Calculated properties

Co diffusing by the vacancy mechanism in AuAl2 (Fm-3m, cubic) (substituting for Al, as a complex with a vacant Al site) was studied in RPBE on r2SCAN geometries, where its magnetic moment of Co (at the transition state) equals 0.55 μB. [MnI(H2O)5]⁺(aq) (octahedrally coordinated, sextet spin state) was studied in B3LYP-D4/C-PCM with no outer waters, where its O-H bond length of the most positive H equals 0.971 Å, its zero-point energy equals 315.4 kJ/mol and its coordination number of Mn equals 6.